{"formula": "hexagonal Ru(0001) covered by hexagonal Nb2AlC(0001)", "xc": "r²SCAN+rVV10", "interfacial work of separation [J/m2]": 5.87, "closest atomic contact across the interface [Å]": 2.53, "work function of the film minus that of the substrate [eV]": -0.326}
{"formula": "orthorhombic Bi2TeO6(111) covered by orthorhombic SiSe2(110)", "xc": "r²SCAN+rVV10", "interfacial work of separation [J/m2]": 0.253, "closest atomic contact across the interface [Å]": 2.95, "interface dipole barrier [eV]": -0.199}
{"formula": "CaFe2O4-type SrY2O4(101) covered by rhombohedral RbDyO2(10-14), lattice match 2", "xc": "r²SCAN+rVV10", "interfacial work of separation [J/m2]": 1.35, "closest atomic contact across the interface [Å]": 2.23, "interface dipole barrier [eV]": -0.856}
{"formula": "BN on HgI2", "xc": "r²SCAN+rVV10 with HSE06 band edges", "conduction band lineup (top layer measured from the bottom layer) [eV]": 2.87}
{"formula": "Fm-3m RbF(100) on Fd-3m Si(100), fit 2", "xc": "r²SCAN+rVV10 with HSE06 band edges", "valence band lineup (film measured from the substrate) [eV]": -4.37, "conduction band lineup (film measured from the substrate) [eV]": 2.25}
{"formula": "P42/mnm ZnF2(110) on P-4m2 HgCdTe2(001) [zincblende (100)]", "xc": "r²SCAN+rVV10", "interfacial work of separation [J/m2]": 0.305, "closest atomic contact across the interface [Å]": 2.59, "interface dipole barrier [eV]": -0.0362}
{"formula": "orthorhombic Sr2Sn(100)/hexagonal ZnO(10-10) interface", "xc": "r²SCAN+rVV10 with HSE06 band edges", "valence band lineup (film measured from the substrate) [eV]": 2.94, "conduction band lineup (film measured from the substrate) [eV]": 0.951}
{"formula": "orthorhombic ThS2(100) covered by tetragonal Mo3B2(100)", "xc": "r²SCAN+rVV10", "closest atomic contact across the interface [Å]": 2.04, "interface dipole barrier [eV]": -1.42}
{"formula": "I4/mmm La2BiO2(101) on Pnma NiSi(111)", "xc": "r²SCAN+rVV10", "interfacial work of separation [J/m2]": 1.80, "closest atomic contact across the interface [Å]": 1.97, "work function of the film minus that of the substrate [eV]": -1.29}
{"formula": "I4/mmm Ba2ZnN2(001) on Fm-3m CaSe(100)", "xc": "r²SCAN+rVV10", "interfacial work of separation [J/m2]": 1.07, "closest atomic contact across the interface [Å]": 2.58, "interface dipole barrier [eV]": -3.32}
{"formula": "body-centered cubic V(110) covered by hexagonal PtSn(10-11), lattice match 4", "xc": "r²SCAN+rVV10", "interfacial work of separation [J/m2]": 3.86, "closest atomic contact across the interface [Å]": 2.48, "work function of the film minus that of the substrate [eV]": -0.192}
{"formula": "cubic CaS(100)/cubic BaSnO3(100) interface, lattice match 3", "xc": "r²SCAN+rVV10 with HSE06 band edges", "valence band lineup (film measured from the substrate) [eV]": 0.949, "conduction band lineup (film measured from the substrate) [eV]": 1.76}
{"formula": "F-43m ZnSe(110) on R-3m NaTlO2(10-14)", "xc": "r²SCAN+rVV10", "interfacial work of separation [J/m2]": 0.452, "closest atomic contact across the interface [Å]": 2.03, "interface dipole barrier [eV]": 1.93}
{"formula": "rhombohedral MoS2(0001) covered by cubic AlP(110)", "xc": "r²SCAN+rVV10", "interfacial work of separation [J/m2]": 0.250, "closest atomic contact across the interface [Å]": 3.31, "interface dipole barrier [eV]": -0.0678}
{"formula": "olivine-type BeAl2O4(100)/NaCl-type LiI(100) interface", "xc": "r²SCAN+rVV10 with HSE06 band edges", "valence band lineup (film measured from the substrate) [eV]": -1.89, "conduction band lineup (film measured from the substrate) [eV]": 1.56}
{"formula": "β-(Al0.125Ga0.875)2O3–β-Al0.5In0.25Ga1.25O3 heterointerface on β-Al0.5In0.25Ga1.25O3(010)", "xc": "a dielectric-dependent hybrid with spin–orbit coupling", "remark": "this method failed a lab check: barrier for holes", "valence band lineup (first layer measured from the second layer) [eV]": -0.0641}
{"formula": "IrTe2/1L-BiOI junction", "xc": "r²SCAN+rVV10", "monolayer–substrate separation [Å]": 3.67, "contact work function [eV]": 5.14}
{"formula": "Bi(0001) bonded to cubic perovskite-structured KMgF3(110)", "xc": "r²SCAN+rVV10", "equilibrium interfacial distance d_0 [Å]": 2.64}
{"formula": "tetragonal Ga2AsP(100) [zincblende (110)]/orthorhombic AlGaN2(100) [wurtzite (11-20)] interface", "xc": "r²SCAN+rVV10 with HSE06 band edges", "valence band lineup (film measured from the substrate) [eV]": 1.89, "conduction band lineup (film measured from the substrate) [eV]": -0.738}
{"formula": "F-43m LiZnP(110) on R-3m RbYS2(10-14)", "xc": "r²SCAN+rVV10 with HSE06 band edges", "valence band lineup (film measured from the substrate) [eV]": 1.50, "conduction band lineup (film measured from the substrate) [eV]": 0.129}
{"formula": "Pm-3m ScF3(100) on F-43m GaAs(100), fit 2", "xc": "r²SCAN+rVV10", "closest atomic contact across the interface [Å]": 1.94, "interface dipole barrier [eV]": 0.639}
{"formula": "P21/c LaTaO4(001) on P-43m Cu3VSe4(110), fit 2", "xc": "r²SCAN+rVV10 with HSE06 band edges", "valence band lineup (film measured from the substrate) [eV]": -2.74, "conduction band lineup (film measured from the substrate) [eV]": 0.563}
{"formula": "spinel MgSc2S4(110) covered by tetragonal CuGaS2(110)", "xc": "r²SCAN+rVV10", "closest atomic contact across the interface [Å]": 2.24}
{"formula": "Cmcm KCuO2(010) on R3m MoS2(0001), fit 2", "xc": "r²SCAN+rVV10 with HSE06 band edges", "valence band lineup (film measured from the substrate) [eV]": -0.0602, "conduction band lineup (film measured from the substrate) [eV]": 1.47}